Computed values

We ran r²SCAN on Au3PdSc4 (space group Pmmm) and found that its electric field gradient asymmetry η at the palladium nucleus is 0.30.
We ran r2SCAN with HSE06 band edges on a Ti dopant on a Nb site in NbLi3O4 (space group P2/c) (defect formation energy minimized over growth conditions) (remark: further charges may be stable) and found that its formation energy at the VBM for charge state 0 is 1.25 eV and its formation energy at the VBM for charge state -1 is 2.69 eV.
When Au2CaF8 (space group P4/mcc) is calculated with r²SCAN, the electron-polaron mass m_pol is 9.1 m0.
We ran r²SCAN on Mg6IrIn2 (space group P-62m) and found that its principal component of the electric field gradient at the iridium site is 4.16 ×10²¹ V/m², its electric field gradient asymmetry η at the iridium nucleus is 0.00, its Ir quadrupolar coupling magnitude is 82.0 MHz and its highest NQR transition frequency for Ir is 41.0 MHz.
We ran r²SCAN on AlMg3La4 (space group P4/mmm) and found that its atomisation energy per atom is 3.25 eV per atom, its DOS at the Fermi level is 0.82 per eV per atom, its unenhanced Sommerfeld coefficient γ is 15.44 mJ/(mol K²) and its crystal density is 4.46 g/cm^3.
When a film of cubic LaMg2(111) on 6H SiC(0001)B is calculated with r2SCAN+rVV10 (remark: this method failed a lab check: work of separation), the ideal work of separation (W_sep) is 3.10 J m⁻².
When half-Heusler MnPtSn (space group F-43m) is calculated with PBE0, the heat of formation is -0.6 eV per atom.
When PdCoMg4La2 (space group Amm2) is calculated with r²SCAN, the spin-wave stiffness constant D is 709 meV Å² and the exchange stiffness is 1.9 pJ/m.
We ran r2SCAN+rVV10 with HSE06 band edges on the cubic CsPbBr3(100)/hexagonal InN(11-20) interface (remark: this method missed its lab check) and found that its conduction band offset of CsPbBr3 with respect to InN is 1.01 eV.
When Au2CaF12 (space group P-4m2) is calculated with r2SCAN+rVV10, the principal component of the electric field gradient at the gold site is -13.1 ×10²¹ V/m² and the electric field gradient asymmetry η at the gold nucleus is 0.06.
When K on Ba's site in Ba3Sr3Sb2N2 (space group P63/mmc) (in the growth that favours it most) is calculated with r2SCAN+rVV10 with HSE06 band edges, the formation energy at the VBM for charge state 0 is 1.23 eV and the formation energy at the VBM for charge state -1 is 1.24 eV.
When hole transport in W2GaLiO8 (space group P2/c) is calculated with HSE06+SOC, the highest power factor normalised by the relaxation time at 900 K is 23 ×10¹⁰ W/(m K² s).